First-principles data

ordered In<sub>0.25</sub>Ga<sub>0.5</sub>Al<sub>0.25</sub>Sb (I-4), neutral In monovacancy, 32-atom cell, from the pure elements; HSE06 (remark: doubtful: it includes the strain energy of another functional's geometry); E<sub>form</sub> 3.15 eV
Ir<sub>2</sub>CuZn<sub>5</sub> (I4/mmm), neutral antisite Cu on the Zn sublattice (next to 4 Ir and 8 Zn), 32-atom cell, from the pure elements; HSE06 (remark: doubtful: it includes the strain energy of another functional's geometry); E<sub>form</sub> -0.09 eV
ordered Mg<sub>0.125</sub>Zn<sub>0.875</sub>S<sub>0.875</sub>Te<sub>0.125</sub> (P1), neutral Zn monovacancy (site 6 of 7), 32-atom cell, from the pure elements; r²SCAN; E<sub>form</sub> 4.06 eV
ThPt<sub>4</sub>Ge<sub>12</sub> (Im-3), neutral Ge monovacancy, 34-atom cell, from the pure elements; HSE06 (remark: doubtful: it includes the strain energy of another functional's geometry); E<sub>form</sub> 1.76 eV